Simulation summary

compound & space group & method & remark & heat of formation [eV atom⁻¹] & measured \\
\hline
Ge3Si7 & Cm & RPBE & doubtful: it includes the strain energy of another functional's geometry & 0.03 & - \\
tungsten phosphide (WP) & P6_3mc & PBEsol & - & 0.07 & - \\
BCCrSc & Pmmn & PBE & - & -0.39 & - \\
NiPtRhRu & Pmmm & PBEsol & - & 0.08 & - \\
FeS3SeTi2 & Cm & PBEsol & - & -1.19 & - \\
Al2InO6Sc & I-42m & MACE-MPA-0 (machine-learned potential) & - & -2.73 & - \\
MoN2Ti & P-3m1 & MACE-MPA-0 (machine-learned potential) & - & -0.97 & - \\
BrGd3O8Si2 & Ima2 & PBE+U & - & -3.55 & - \\
Ge2NbTa2V & P3m1 & PET-OMat-S (machine-learned potential) & - & 0.09 & - \\
O3Sc4Se3 & P2/m & PBEsol & doubtful: it includes the strain energy of another functional's geometry & -2.44 & - \\
Zn3P2 & Ia-3 & PBEsol & - & -0.14 & Zn3P2 (tetragonal, P42/nmc): formation enthalpy = -39.5 kcal/mol (298 K, from red phosphorus) \\
BN2Sc & Pmma & rev-vdW-DF2 & - & -0.98 & - \\